[HSE06] monoclinic In4GaAlNP5 (space group Cm, no. 8) (remark: doubtful: it includes the strain energy of another functional's geometry): alloy formation enthalpy from the Cm parent compounds In5AlNP5 and Ga5AlNP5 = 55.74 meV atom⁻¹